DFT results

DFT-LDA gives Ge2N2O (Cmc2_1) a hole conductivity effective mass (directional harmonic mean) of 1.508 m_e.
rev-vdW-DF2 predicts that Sn2SeTe (Cm) (+0.5% uniaxial strain along [100]) (remark: doubtful: the gap is so narrow that the bands may be inverted) has a hole conductivity effective mass (directional harmonic mean) of 0.133 m_e.
vdW-DF-C09 predicts that cinnabar-type mercury oxide (+1.5% biaxial strain in the (10-10) plane) (remark: doubtful) has a hole conductivity effective mass (directional harmonic mean) of 1.149 m_e.
r2SCAN meta-GGA predicts that KAg2AsO4 (I222) has a hole conductivity effective mass (directional harmonic mean) of 1.087 m_e, a polycrystalline shear modulus in the Voigt-Reuss-Hill approximation of 21.16 GPa, a VRH-averaged elastic modulus E of 57.17 GPa, a Poisson's ratio (Hill) of 0.351 and a longitudinal acoustic velocity (polycrystalline average) of 4.163 km/s.
rVV10 predicts that C6H3I3 (P2_12_12_1) (at 4.5 GPa) has a hole conductivity effective mass (directional harmonic mean) of 1.050 m_e.
r2SCAN meta-GGA predicts that TiSSe (I212121) (+2% uniaxial strain along [010]) has a hole conductivity effective mass (directional harmonic mean) of 1.024 m_e, an E_strain of 0.323 meV atom⁻¹ and an axial stress under uniaxial loading (tensile positive) of 0.296 GPa.
TASK gives SnH3Cl (Cmc21) a hole conductivity effective mass (directional harmonic mean) of 1.844 m_e.
MGGAC gives hexagonal germanium oxide (-1% uniaxial strain along [0001]) (remark: doubtful) a hole conductivity effective mass (directional harmonic mean) of 4.000 m_e.
rVV10 gives C2Cl6Br5SeTa (Cmc2_1) a hole conductivity effective mass (directional harmonic mean) of 2.715 m_e.
r2SCAN meta-GGA gives ordered BaMo0.5W0.5O4 (I-4) (remark: doubtful) a hole conductivity effective mass (directional harmonic mean) of 3.143 m_e.
r2SCAN meta-GGA gives SrGdF5 (P4/mmm) (remark: doubtful) a hole conductivity effective mass (directional harmonic mean) of 2.437 m_e.
HSE12 predicts that C20H8N2S4 (P2_1) (at 3 GPa) (remark: doubtful) has a hole conductivity effective mass (directional harmonic mean) of 1.406 m_e.